Simulation summary

| crystal | symmetry | system | functional | remark | result | expt. |
|---|---|---|---|---|---|---|
| InNaSe2 | C2 | - | PBEsol | doubtful | average electronic part of the relative permittivity 6.856; zero-frequency electronic refractive index (directional average) 2.618 | - |
| CdCsO4RbZr | I-4 | - | r²SCAN+D3(BJ) | - | average electronic part of the relative permittivity 3.195; zero-frequency electronic refractive index (directional average) 1.787; extraordinary minus ordinary refractive index -0.045 | - |
| InGaZnO4 | R3m | +0.75% uniaxial strain along [1-100] | PBEsol | doubtful | average electronic part of the relative permittivity 4.635; zero-frequency electronic refractive index (directional average) 2.153 | unstrained InGaZnO4 (phase not stated): electronic permittivity 3.6 |
| MgZn3Se4 | P-43m | on the lattice of MgZn3S4 | PBEsol | - | average electronic part of the relative permittivity 6.508; zero-frequency electronic refractive index (directional average) 2.551; extraordinary minus ordinary refractive index 0.000 | - |
| Li3NbO4 | I4/mmm | ε_biax = -0.75% in the (110) plane | PBEsol | doubtful | average electronic part of the relative permittivity 4.943; zero-frequency electronic refractive index (directional average) 2.223 | - |
| In3AlP4 | I-42m | -2.4% biaxial strain in the (100) plane | r²SCAN+D3(BJ)-ATM | - | average electronic part of the relative permittivity 8.855; zero-frequency electronic refractive index (directional average) 2.976 | - |
| H2KPdRb | Cmcm | - | PBEsol | doubtful | average electronic part of the relative permittivity 5.582; zero-frequency electronic refractive index (directional average) 2.362 | - |
| ordered Rb2Se0.5S2.5 | Cm | - | PBEsol | doubtful | average electronic part of the relative permittivity 4.532; zero-frequency electronic refractive index (directional average) 2.129 | - |